Calculated properties

Crystal, System, Functional, Remark, Result
an isolated pair of neutral Zn and Nb atoms, "lowest electronic state found, relative to the separate atoms", scalar-relativistic Hartree-Fock, not checked against measurements, interaction energy (0.7 Å apart) 576.3 eV; interaction energy (0.8 Å apart) 336.2 eV; interaction energy (0.9 Å apart) 207.4 eV; interaction energy (1 Å apart) 133.0 eV; interaction energy (1.1 Å apart) 87.20 eV; interaction energy (1.2 Å apart) 58.12 eV
an isolated pair of neutral Sb atoms, "lowest electronic state found, relative to the separate atoms", scalar-relativistic MP2, not checked against measurements, interaction energy (1.5 Å apart) 35.17 eV; interaction energy (1.6 Å apart) 22.67 eV; interaction energy (1.8 Å apart) 8.099 eV; interaction energy (2 Å apart) 1.232 eV; interaction energy (2.2 Å apart) -1.725 eV; interaction energy (2.4 Å apart) -2.704 eV
Nb + Bi system (two neutral atoms in free space), "most stable electronic state found, E = 0 for the dissociated atoms", scalar-relativistic r²SCAN, not checked against measurements, interaction energy (0.4 Å apart) 7794.2 eV; interaction energy (0.45 Å apart) 5455.3 eV; interaction energy (0.5 Å apart) 3919.4 eV; interaction energy (0.6 Å apart) 2174.8 eV; interaction energy (0.7 Å apart) 1276.1 eV; interaction energy (0.8 Å apart) 764.2 eV
He + Xe system (two neutral atoms in free space), "most stable electronic state found, E = 0 for the dissociated atoms", scalar-relativistic LDA, the same calculation in r2SCAN missed its lab check on noble gases' repulsion below 80 eV, interaction energy (0.8 Å apart) 68.68 eV; interaction energy (0.9 Å apart) 46.03 eV; interaction energy (1 Å apart) 32.14 eV; interaction energy (1.1 Å apart) 23.24 eV; interaction energy (1.2 Å apart) 17.14 eV; interaction energy (1.3 Å apart) 12.72 eV
an isolated pair of neutral B and S atoms, "lowest electronic state found, relative to the separate atoms", scalar-relativistic ωB97M-V, not checked against measurements, interaction energy (1.3 Å apart) -2.350 eV; interaction energy (1.4 Å apart) -4.531 eV
an isolated pair of neutral Fe and Cd atoms, "lowest electronic state found, relative to the separate atoms", scalar-relativistic Hartree-Fock, not checked against measurements, interaction energy (0.3 Å apart) 7991.9 eV; interaction energy (0.35 Å apart) 5376.8 eV; interaction energy (0.4 Å apart) 3746.1 eV; interaction energy (0.45 Å apart) 2700.0 eV; interaction energy (0.5 Å apart) 1988.7 eV; interaction energy (0.6 Å apart) 1056.4 eV
I + Hf system (two neutral atoms in free space), "most stable electronic state found, E = 0 for the dissociated atoms", scalar-relativistic r²SCAN, not checked against measurements, interaction energy (0.4 Å apart) 8292.6 eV; interaction energy (0.45 Å apart) 5710.3 eV; interaction energy (0.5 Å apart) 4062.4 eV; interaction energy (0.6 Å apart) 2209.0 eV; interaction energy (0.7 Å apart) 1260.7 eV; interaction energy (0.8 Å apart) 744.5 eV
Ga + Br system (two neutral atoms in free space), "most stable electronic state found, E = 0 for the dissociated atoms", scalar-relativistic ωB97M-V, not checked against measurements, interaction energy (0.25 Å apart) 10987.3 eV; interaction energy (0.3 Å apart) 7163.8 eV; interaction energy (0.35 Å apart) 4749.1 eV; interaction energy (0.4 Å apart) 3302.7 eV; interaction energy (0.45 Å apart) 2372.1 eV; interaction energy (0.5 Å apart) 1725.7 eV
Ba + Bi system (two neutral atoms in free space), "most stable electronic state found, E = 0 for the dissociated atoms", scalar-relativistic MP2, "not checked against measurements; lacks spin-orbit coupling, which matters here", interaction energy (2 Å apart) 10.49 eV; interaction energy (2.2 Å apart) 4.438 eV; interaction energy (2.4 Å apart) 1.360 eV; interaction energy (2.6 Å apart) -0.043 eV; interaction energy (2.8 Å apart) -0.537 eV
an isolated pair of neutral Cl and Ge atoms, "lowest electronic state found, relative to the separate atoms", scalar-relativistic MP2, not checked against measurements, interaction energy (1.5 Å apart) 5.959 eV; interaction energy (1.6 Å apart) 1.866 eV; interaction energy (1.8 Å apart) -2.343 eV; interaction energy (2 Å apart) -3.792 eV
P + I system (two neutral atoms in free space), "most stable electronic state found, E = 0 for the dissociated atoms", scalar-relativistic LDA, not checked against measurements, interaction energy (2 Å apart) -1.933 eV; interaction energy (2.2 Å apart) -3.195 eV
an isolated pair of neutral Mo and Ir atoms, "lowest electronic state found, relative to the separate atoms", scalar-relativistic r²SCAN, not checked against measurements, interaction energy (0.8 Å apart) 663.9 eV; interaction energy (0.9 Å apart) 392.3 eV; interaction energy (1 Å apart) 234.4 eV
Y + Pb system (two neutral atoms in free space), "most stable electronic state found, E = 0 for the dissociated atoms", scalar-relativistic PBE0, "not checked against measurements; lacks spin-orbit coupling, which matters here", interaction energy (1.1 Å apart) 188.2 eV; interaction energy (1.2 Å apart) 126.2 eV; interaction energy (1.3 Å apart) 85.91 eV; interaction energy (1.4 Å apart) 58.97 eV; interaction energy (1.5 Å apart) 40.43 eV; interaction energy (1.6 Å apart) 27.46 eV
H + Cs system (two neutral atoms in free space), "most stable electronic state found, E = 0 for the dissociated atoms", scalar-relativistic ωB97M-V, not checked against measurements, interaction energy (1.2 Å apart) 7.915 eV; interaction energy (1.3 Å apart) 5.254 eV; interaction energy (1.4 Å apart) 3.332 eV; interaction energy (1.5 Å apart) 1.908 eV; interaction energy (1.6 Å apart) 0.836 eV; interaction energy (1.8 Å apart) -0.598 eV
Au + Tl system (two neutral atoms in free space), "most stable electronic state found, E = 0 for the dissociated atoms", scalar-relativistic Hartree-Fock, "not checked against measurements; lacks spin-orbit coupling, which matters here", interaction energy (2 Å apart) 4.471 eV; interaction energy (2.2 Å apart) 0.871 eV; interaction energy (2.4 Å apart) -0.605 eV
an isolated pair of neutral As and Rb atoms, "lowest electronic state found, relative to the separate atoms", scalar-relativistic PBE0, not checked against measurements, interaction energy (2.2 Å apart) 1.526 eV; interaction energy (2.4 Å apart) 0.276 eV; interaction energy (2.6 Å apart) -0.476 eV; interaction energy (2.8 Å apart) -0.868 eV